crystal, space group, system, functional, remark, result
I1 N3 Rb2 (100), "P4/mbm, no. 127", thickness t = 6.2 Å, HSE06, -, theoretical smallest direct gap 4.787 eV
Hf1 Mo1 Ni1 Ti1 (110), "P4mm, no. 99", thickness t = 9.0 Å, r²SCAN, -, average DOS within approximately ±0.2 eV of the Fermi level 1.052 states/eV per atom
C2 N2 Nb3 Ta5, "P3m1, no. 156", "neutral vacant N site (Va_N) (next to 6 Ta), 48-atom supercell, referenced to the pure elements", PET-OMat-S (machine-learned potential), -, formation energy 2.6 eV
Hg1 Na1 O4 P1, "Cmcm, no. 63", "As on the O site (As_O) (site 2 of 2), site fraction 1/16", r²SCAN+D3(BJ), -, total magnetization of the cell 1 μB; highest spin magnetic moment among all atomic sites 0.398 μB
C1 Hf1 N2 Nb3 (100), "Imm2, no. 44", thickness t = 11.0 Å, HSE06, -, E_vac − EF 3.1 eV
Sc1 Se2, -, "film with its surfaces parallel to the (001) planes, ~10 Å thick", HSEsol, -, E_vac − E_VBM 5.8 eV
Nb2 Pt3 S6 Se4, "P3m1, no. 156", "neutral Pt antisite on the S site (Pt_S) (site 3 of 6), 45-atom supercell, referenced to the pure elements", HSE06+D3(BJ), doubtful: it includes the strain energy of another functional's geometry, formation energy 1.3 eV
YCuIn, P-62m, "(10-10) surface, 6.4 Å film", LDA, -, average DOS within approximately ±0.2 eV of the Fermi level 1.054 states/eV per atom